{"formula": "a-Si3N4 with 4.3 NH2/nm² and 4.3 NH/nm²", "case": "etch step (*N)3Si(NH2) + HCl(g) → (*N)3SiCl + NH3(g) (HCl replacing NH2), surface Si with pre-reaction bonds to N of 1.72, 1.75, 1.77 and 1.77 Å, of which the 1.72 Å one breaks, lateral cell area 1.16 nm²", "xc": "RPBE//r2SCAN+rVV10", "remark": "not checked against measurements; a proton is already shared or passed in the adsorbed state; one patch of a glass that a learned potential made; one site of one small amorphous model; the surface is metastable, as it has a lower form", "adsorption energy E_ads before reaction (negative = exothermic) [eV]": -0.71}
{"formula": "substitutional Cl on the O site in amorphous Ga-Zn-O (Ga:Zn = 1:1)", "case": "3-fold O site, pre-defect distances 1.84/1.89 Å to Ga and 1.91 Å to Zn", "xc": "HISS", "remark": "a learned potential made the glass; not checked against measurements; one site in one model; one of its charges may have a lower form; includes a lasting rearrangement of the glass", "(1+/1−) charge transition level below the CBM [eV]": 0.38}
{"formula": "α-quartz SiO2", "case": "S–Mg complex (S_O–Mg_Si), charge +1, spin 1/2, about C1 symmetry, nucleus: S with 1 O at 1.59 Å and 1 Si at 2.32 Å, part of the defect and with the most spin", "xc": "HSE", "remark": "this charge is never the stable one", "CQ(³³S) [MHz]": -36.5, "η": 0.82, "net unpaired spin inside the atomic Voronoi polyhedron [electrons]": 0.676, "atomic s spin population ρs (PAW sphere) [electrons]": 0.021, "p-orbital spin population in the atom's PAW sphere [electrons]": 0.444, "d contribution to the site's PAW-sphere spin magnetisation [electrons]": 0.007}
{"formula": "4H-SiC", "sg": "P63mc", "case": "Cl on C's site next to Sc on Si's site, 4H polytype, charge -1, spin 1/2, on the hexagonal site of C and the quasi-cubic site of Si, about C1 symmetry, nucleus: Cl with 2 Si at 2.14 to 2.38 Å and 1 Sc at 2.33 Å, part of the defect, 2.38 Å from the atom with the most spin", "xc": "DD-PBE0 on HSE06 geometries", "remark": "the isotropic part lacks core polarization", "Fermi contact term for ³⁵Cl [MHz]": 45.7, "³⁵Cl dipolar hyperfine constant T (A∥ = a_iso + 2T) [MHz]": 2.58}
{"formula": "Ga on Al's site near the interface of Al2O3 on GaN(0001)", "case": "0.9 Å into the amorphous Al2O3 from interface 2, the N face, (000-1), of GaN against Al2O3, at a site bonded to 1 N + 3 O, Fermi level at the VBM of GaN, against α-Ga and fcc Al", "xc": "HISS", "remark": "one site in one model; a hybrid's energy for a metal is a doubtful reference; not checked against measurements", "E^f (q = 0) [eV]": 2.67}
{"formula": "monoclinic ZrO2", "sg": "P21/c", "case": "Hf on Zr's site next to N on O's site, charge 0, spin 1/2, on the O site with 3 Zr at a mean 2.09 Å, about C1 symmetry", "xc": "r2SCAN on HSE06 geometries", "remark": "this charge is never the stable one", "total hafnium spin population [electrons]": -0.01, "total nitrogen spin population [electrons]": 0.83, "total oxygen spin population [electrons]": 0.18, "total zirconium spin population [electrons]": -0.01}
{"formula": "non-crystalline In–Ga–Zn oxide with [In]:[Ga]:[Zn] = 1:3:6", "case": "O atom (neighbours Ga at 1.81 Å (which has 4 O), Zn at 1.89 Å (4 O), Zn at 1.93 Å (3 O); 3.2 Å from the defect) at an O vacancy holding one H (charge -1; as H on metal; the missing O was bonded to 1 Ga and 3 Zn; nearest metals Zn at 1.7 Å, Ga at 1.8 Å, Zn at 2.1 Å, Zn at 2.1 Å and Ga at 3.4 Å)", "xc": "r²SCAN", "remark": "such values missed their lab check; a learned potential made the glass; it may ionize in a larger cell; metals trap two of the electrons, and in HSE06 such forms are almost never as stable as charge +1", "¹⁷O quadrupolar coupling constant C_Q [MHz]": 5.12, "quadrupole asymmetry parameter η": 0.75}
{"formula": "gaseous SnH2(OH2)", "case": "name: aquadihydridotin", "xc": "binary-encounter-Bethe (BEB) theory on G0W0 levels//ωB97X-D3(BJ)", "remark": "not checked against measurements", "Maxwellian electron-impact ionization rate coefficient at Te = 2 eV [m³/s]": 7.8e-16, "Maxwellian electron-impact ionization rate coefficient at Te = 3 eV [m³/s]": 4.4e-15, "Maxwellian electron-impact ionization rate coefficient at Te = 5 eV [m³/s]": 2.1e-14, "Maxwellian electron-impact ionization rate coefficient at Te = 10 eV [m³/s]": 7.9e-14}
{"formula": "gaseous WF2Cl4", "case": "name: tetrachlorodifluorotungsten", "xc": "CCSD(T)//ωB97X-D3(BJ)", "remark": "not checked against measurements", "IE_v [eV]": 11.34, "adiabatic ionization energy [eV]": 10.49, "vertical EA [eV]": 4.00, "EA_ad [eV]": 4.26, "VDE of the anion [eV]": 4.41}
{"formula": "AlN(0001) with θ(F) = 3/4 ML, 1 ML being one per top Al", "case": "recoil ejection of Al from the surface, Al kicked along the outward surface normal, bonded by 3 Al-N and 2 Al-F bonds, 1.69 Å beneath the topmost atom, 1.00 nm² supercell, T = 0 K", "xc": "r²SCAN", "remark": "not checked against measurements", "energy to remove a neutral Al atom to infinity without relaxation [eV]": 13.52}
{"formula": "AP-stacked CdI2-type ZnBr2-on-PtSe2 bilayer in the AbC BaC registry", "case": "atomic planes listed from the bottom, A/B/C for anions, layers strained to share one in-plane unit cell", "xc": "optB86b-vdW", "remark": "not checked against measurements", "ΔV (top vacuum − bottom vacuum) [mV]": 147.2, "interlayer shear phonon frequency with the layers treated as rigid [1/cm]": 13.4, "rigid-layer compressional mode frequency [1/cm]": 26.4}
{"formula": "non-crystalline In–Ga–Zn oxide with [In]:[Ga]:[Zn] = 3:1:1", "case": "O atom (bonded to 3 In and 1 Zn; 2.82 Å from the defect) at an O vacancy with one H 2.7 Å away (charge -1; as H on metal; the missing O was bonded to 4 In; the metals nearest to the vacant site are In at 1.9 Å, In at 2.3 Å, In at 2.6 Å, In at 2.7 Å and In at 2.8 Å)", "xc": "LAK on r2SCAN geometries", "remark": "such values missed their lab check; a learned potential made the glass; it may ionize in a larger cell; metals trap two of the electrons, and in HSE06 such forms are almost never as stable as charge +1", "¹⁷O quadrupolar coupling constant C_Q [MHz]": -1.25}
{"formula": "orthorhombic Hf0.5Zr0.5O2(100) on amorphous SiO2", "case": "Zr atom (bonded to 1 H at 2.00 Å and 6 O at 2.06 to 2.20 Å; bonded to the added H; 1.6 Å into the orthorhombic Hf0.5Zr0.5O2 from the interface) at an O vacancy with added 2 H (charge +2; at the interface) in a stack", "xc": "PBEsol ΔSCF on HSE06 geometries", "remark": "atoms' shifts narrowly missed their lab check; one small model of the interface; the alloy is an ordered stand-in", "ΔBE Zr 3d vs. the mean reference line in pristine orthorhombic Hf0.5Zr0.5O2 [eV]": 0.38, "initial-state part of the Zr 3d shift relative to the mean line inside the orthorhombic Hf0.5Zr0.5O2 without the defect [eV]": 0.40, "final-state part of the Zr 3d CLS vs. the mean line in the interior of defect-free o-Hf0.5Zr0.5O2 [eV]": -0.02}
{"formula": "TiO2(101) (anatase, clean surface)", "case": "surface Ti atom (bonded to 5 O, and to N of the adsorbate; 0.8 Å below the adsorbate-free surface's top heavy atom) beside intact adsorbed aniline, adsorption density 0.86 nm⁻²", "xc": "r2SCAN on r2SCAN+rVV10 geometries", "remark": "less sure, as electrons probably drifted into a level that the hole pulls down", "atoms-in-molecules (AIM) charge on Ti with the core vacancy present and its charge counted [e]": 2.06}
{"formula": "amorphous oxide of In and Ga in the atomic ratio 1:1", "case": "O atom (bonded to 2 In and 1 Ga; 3.22 Å from the defect) at an O vacancy (charge 0; the missing O was bonded to 2 In and 1 Ga; nearest metals Ga at 1.6 Å, In at 2.0 Å, In at 2.3 Å, In at 3.6 Å and In at 3.7 Å)", "xc": "r²SCAN", "remark": "not checked against measurements; a learned potential made the glass; with the core hole its sign may differ", "O 1s binding energy shift in the initial-state approximation, relative to the O mean in the pristine film [eV]": -0.34, "O 1s binding energy shift in the initial-state approximation, relative to the same atom without the defect [eV]": -0.06}
{"formula": "hafnon (HfSiO4)", "case": "Ti–N complex (Ti_Hf–N_O), charge-state-specific ground-state geometry", "xc": "HSE", "remark": "its two charges lie on unlike sites or axes; not checked against measurements", "(1+/0) charge transition level above the VBM [eV]": 1.86, "pressure coefficient of ε(+1/0) − EV [meV/GPa]": -9, "pressure coefficient of EC − ε(+1/0) [meV/GPa]": 33}
{"formula": "single Sr atom on freestanding monolayer 1H-MoSe2 with a V_Mo defect", "case": "as-landed position, N_sheet = 80 with PBC", "xc": "r2SCAN+rVV10", "energy of the highest occupied state referenced to the atom-side vacuum level [eV]": -4.27, "E_LUMO − E_vac (atom side) [eV]": -3.90}
{"formula": "the gas-phase dissociative ionization e⁻ + PtMe3(NH2) → PtMe2(NH2) + CH3⁺ + 2 e⁻", "xc": "CCSD(T)//ωB97X-D3(BJ)", "remark": "not checked against measurements", "thermodynamic threshold energy at 0 K [eV]": 11.89}
{"formula": "vacancy-mediated diffusion of substitutional Ru paired with a vacancy on the Al sublattice along the Σ3 (112)[1-10] symmetric tilt boundary of CsCl-type RhAl", "xc": "GGA-PBEsol", "remark": "not checked against measurements; the defect's lowest form includes an antisite, and might come apart; a path might leave an antisite behind; not relaxed in its magnetic state; a lower path may exist", "migration barrier along the easiest direction, referenced to bulk [eV]": -0.90, "migration barrier in the easiest direction minus the bulk's, plus the segregation energy [eV]": -1.96}
{"formula": "the gas-phase ligand exchange SiH2I2 + SnCl4 → SiHClI2 + SnHCl3", "xc": "ωB97M-V//ωB97X-D3(BJ)", "Eckart tunneling coefficient of the highest-lying transition state at 100 °C": 1, "Eckart tunneling coefficient of the highest-lying transition state at 200 °C": 1, "Eckart tunneling coefficient of the highest-lying transition state at 300 °C": 1, "Eckart tunneling coefficient of the highest-lying transition state at 400 °C": 1}
{"formula": "non-crystalline In–Ga–Zn oxide with [In]:[Ga]:[Zn] = 2:3:1", "case": "O atom (bonded to 2 In and 2 Ga; 3.42 Å from the defect) at an O vacancy with one H 5.5 Å away (charge +1; as H on metal; the missing O was bonded to 1 In and 2 Ga; the metals nearest to the vacant site are Ga at 1.8 Å, Ga at 2.1 Å, In at 2.3 Å, Ga at 2.8 Å and Ga at 3.3 Å)", "xc": "LAK on r2SCAN geometries", "remark": "such values missed their lab check; a learned potential made the glass", "¹⁷O quadrupolar coupling constant C_Q [MHz]": -1.52}
{"formula": "amorphous In-Ga oxide (In:Ga = 1:2)", "case": "Ga atom (bonded to 4 O; 2.83 Å from the defect) at interstitial H (charge +1; as a hydroxyl; nearest metals Ga at 2.2 Å, Ga at 2.4 Å, Ga at 2.7 Å, Ga at 2.7 Å and Ga at 2.8 Å)", "xc": "LAK on r2SCAN geometries", "remark": "such values missed their lab check; a learned potential made the glass; includes a lasting rearrangement of the glass", "⁷¹Ga quadrupolar coupling constant C_Q [MHz]": 19.5}
{"formula": "supported Al_6 cluster on bare TiC(100)", "case": "lowest-energy isomer identified, without surface reaction", "xc": "r2SCAN+rVV10", "remark": "this method missed its lab check; a much lower form may have been missed", "Eb/n relative to isolated adatoms (positive = attractive) [eV]": 0.98, "excess energy per atom relative to the bulk metal [eV]": -0.11, "Eb/n relative to isolated gas-phase atoms (positive = bound) [eV]": 3.85, "energy to split into supported clusters of 4 and 2 atoms [eV]": 1.82, "energy to split into supported clusters of 3 and 3 atoms [eV]": 2.91}
{"formula": "(110) surface of GaAs with one OH group bonded to each outermost gallium and one hydrogen atom to each outermost arsenic", "case": "band of the Mo-Cl stretch of Cl bonded to Mo (mixed with the skeletal bend at Mo bonded to Cl and three O; one mode per cell) at the reacting site after the step O-H* + MoO2Cl2 → O-MoO2Cl* + HCl, slab model with a cell area of 1.4 nm²", "xc": "r2SCAN+rVV10", "remark": "not checked against measurements; the product may have lower forms", "infrared intensity I⊥ (per cell, field perpendicular to the surface plane) [km/mol]": 34}
{"formula": "amorphous oxide of In and Zn in the atomic ratio 1:1", "case": "O atom (neighbours Zn at 1.97 Å (which has 4 O), In at 2.09 Å (4 O), In at 2.16 Å (6 O), Zn at 2.23 Å (4 O); 2.84 Å from the defect) at an O vacancy (charge 0; the missing O was bonded to 3 In; nearest metals In at 2.0 Å, In at 2.3 Å, In at 2.6 Å, Zn at 3.2 Å and Zn at 3.3 Å), 1 eV line broadening, absolute energy scale set by the measured peak of ZnO", "xc": "LAK with a full core hole on r2SCAN geometries", "remark": "such values missed their lab check; a learned potential made the glass; it may ionize in a larger cell", "leading-edge position of the O K-edge XAS at σ_abs = 0.25 Mb [eV]": 531.15, "O K-edge absorption centroid position in the 528–548 eV window [eV]": 538.45, "X-ray absorption peak energy Ep (O K edge, 1st of 4 peaks) [eV]": 534.4, "energy of the 2nd of 4 peaks in the O K-edge XANES [eV]": 540.3, "position of the 3rd of 4 oxygen K-edge X-ray absorption peaks [eV]": 544.4, "O K-edge XAS peak position (4th of 4 peaks) [eV]": 547.1}
{"formula": "gaseous Hf(OMe)4(SMe2)⁻", "case": "doublet, in loosely held pieces, anion of: (dimethyl sulfide)tetramethoxohafnium", "xc": "ωB97X-D3(BJ)", "zero-point energy [eV]": 6.416}
{"formula": "Ge adatom on a freestanding h-BN monolayer", "xc": "HSE", "remark": "such values missed their lab check", "(2+/1+) charge transition level above the VBM [eV]": -1.31, "(+2/+1) transition level referenced to vacuum [eV]": -7.87, "(1+/0) charge transition level above the VBM [eV]": 1.22, "(+1/0) transition level referenced to vacuum [eV]": -5.35, "(0/1−) charge transition level above the VBM [eV]": 4.97, "(0/-1) transition level referenced to vacuum [eV]": -1.60}
{"formula": "F-43m SiGe containing 7.3×10²⁰ cm⁻³ of Be_Si defects (3.12% of Si sites)", "case": "periodically doped ordered alloy, neutral impurities, r2SCAN cell parameters from before doping, excluding SOC", "xc": "LAK on r2SCAN geometries", "remark": "not checked against measurements", "EV(doped) − EV(undoped) with the host cores aligned [eV]": 0.195, "VBM spectral weight [%]": 94, "beryllium character of the valence band edge [%]": 3.4, "doping-induced conduction band edge shift (aligned at the host cores) [eV]": 0.097, "conduction-band-edge spectral weight after doping [%]": 99, "Be contribution to the conduction band minimum [%]": 0.3}
{"formula": "amorphous indium gallium zinc oxide (In:Ga:Zn = 1:1:2 in atomic ratio) with interstitial oxygen", "case": "at a site where it rests at charge 0 as a peroxide ion, with O bonded to Zn at 1.97 Å, In at 2.17 Å, and O bonded to Zn at 2.06 Å, Zn at 2.06 Å, Zn at 2.41 Å", "xc": "DD-PBE0", "remark": "a learned potential made the glass; not checked against measurements, and a related check on crystals missed; one site in one model", "(0/2−) charge transition level below the CBM [eV]": 1.24, "(0/2−) charge transition level above the VBM [eV]": 2.31}
{"formula": "Ru2Al3", "sg": "I4/mmm", "case": "Os2Al3-type crystal, [110] tensile test, cell otherwise free to relax", "xc": "GGA-PBEsol", "remark": "the same calculation in r2SCAN missed its lab check; in r2SCAN an instability sets in before the peak", "tensile σ_ideal (first true-stress peak) [GPa]": 33.9}
{"formula": "single adatom of Ti at a step of type A (square microfacet) on Hf(0001)", "xc": "r2SCAN+rVV10", "remark": "this method missed its lab check on barriers; the slab's magnetism may be an artefact", "hop barrier on the terrace at the top of the step [eV]": 0.218, "hop barrier for an adatom attached at the step's foot, moving along the step [eV]": 0.422, "energy barrier for an adatom at the upper step edge to hop down to the lower terrace [eV]": 1.433, "Ehrlich–Schwoebel barrier for hopping (step-descent saddle energy minus terrace saddle energy) [eV]": 1.215, "step-descent barrier by exchange, from the upper step edge [eV]": 0.822, "step-edge (Ehrlich–Schwoebel) barrier for interlayer exchange, descent saddle minus terrace saddle [eV]": 0.603}
{"formula": "Ge(111), with one H on each top Ge atom", "case": "ordered monolayer of the alkene C20H40 (Ge-H* + R-CH=CH2 → Ge-CH2CH2R*, R = octadecyl), 3.61 molecules per nm², 1 per cell", "xc": "optB88-vdW on rev-vdW-DF2 geometries", "remark": "not checked against measurements", "per-molecule reaction energy ΔEr (from the uncoated surface and gaseous reactant, ΔEr < 0 favorable) [eV]": -3.46}